According to PBEsol, W6AlGe (Pm-3) has a bulk modulus of 277 GPa.

According to PBEsol, Ba2ZnWO6 (Fm-3m) (remark: doubtful) has a hole mass (harmonic mean over directions) of 0.819 m_e.

According to HSE06, Al3 Cu1 P2 Se2 (P-4m2) ((001) plane strained biaxially by +2%, remaining dimensions unchanged) has a computed band gap of 1.97 eV.

According to HSE06, In2 La1 Mg2 Y1 Zn4 (C222) has a computed band gap of 0.00 eV.

At the PBEsol level, Ag1 In2 La1 (R3m) (remark: without LO-TO splitting) shows a highest zone-center phonon of 140 cm⁻¹.

At the r2SCAN level, Hf1 Ni2 Si2 (I4/mmm) (at 5 GPa) shows a density of states within about 0.2 eV of the Fermi level of 0.492 states/eV per atom.

At the r2SCAN+SOC level, TaAlPt3 (Cmcm) shows a volume of 15.7 Å³ per atom.

According to PBEsol, Rb4OCl2 (I4/mmm) has a formation energy of -1.53 eV per atom.